Simulation summary

With HSE06, we obtain for tetragonal Au1 Cu2 In1 Se4 Ti1 [P-42m] a conduction-band effective mass of 0.94 m_0. Calculations on tetragonal S1 Se3 Sn5 Te1 [I4mm] with LAK (remark: doubtful: the gap is so narrow that the bands may be inverted) yield a conduction-band effective mass of 0.18 m_0. Calculations on monoclinic Al2 Ga1 Te3 [C2/m] with MGGAC (remark: doubtful) yield a conduction-band effective mass of 0.50 m_0. Calculations on orthorhombic Al5 As1 P2 Sb2 [Imm2] with PBEsol yield a conduction-band effective mass of 0.21 m_0. With r2SCAN+D3(BJ), we obtain for orthorhombic C1 S2 [Cmce] (at 3 GPa) (remark: doubtful) a conduction-band effective mass of 0.98 m_0. With M06-SX, we obtain for tetragonal Al1 Cs3 F6 [I4/m] a conduction-band effective mass of 0.43 m_0. With PBEsol, we obtain for a freestanding sheet of Cl1 F1 Pb1 a conduction-band effective mass of 0.54 m_0. With GLLB-SC, we obtain for trigonal Hg2 Pb2 S1 Se3 [P3m1] a conduction-band effective mass of 0.24 m_0. With PBEsol, we obtain for monoclinic Pb5 Se6 Zn1 [C2/m] (+2% uniaxial strain along [001]) a conduction-band effective mass of 0.15 m_0. With rVV10, we obtain for monoclinic C4H9N7 [P21/m] (at 2 GPa) (remark: doubtful) a conduction-band effective mass of 2.96 m_0. With PBEsol, we obtain for Pb7STe6 [C2/m] (+0.5% biaxial strain in the (001) plane) (remark: doubtful) a conduction-band effective mass of 0.17 m_0. With TPSS, we obtain for monoclinic Ge1 Mg2 O8 Si1 Zn2 [Cm] a conduction-band effective mass of 0.33 m_0.